DFT results

Rh2FeSn intermetallic (I4/mmm) was studied in BEEF-vdW, with its ensemble's spread, where its energy of formation equals -0.32 eV/atom.
Within PBEsol+U, spinel CdCr2S4 (Fd-3m) (remark: on the crystal relaxed again in that, with a U of 2.8 eV on Cr) is found to have an electronic permittivity of 9.35. Experimentally, it has an electronic permittivity of 7.84 (spinel, 79 K).